Computed values

When the reaction Si-H* + AlMe2(OiPr) → Si-Me* + AlHMe(OiPr) (ligand's swap with surface hydrogen) on H-terminated Si(100)-(2×1) with one H per dimer atom (1.18 nm² cell) is calculated with transition-state theory on HSE06-D3(BJ)//r²SCAN+rVV10 with a ωB97M-V cluster correction (remark: not checked against measurements), the log10 of the rate constant of crossing the barrier in s⁻¹ (from the adsorbed state, 100 °C) is -4.5, the log10 of the rate constant of crossing the barrier in s⁻¹ (from the adsorbed state, 200 °C) is -1.1, the log10 of the rate constant of crossing the barrier in s⁻¹ (from the adsorbed state, 300 °C) is 1.1 and the log10 of the rate constant of crossing the barrier in s⁻¹ (from the adsorbed state, 400 °C) is 2.6.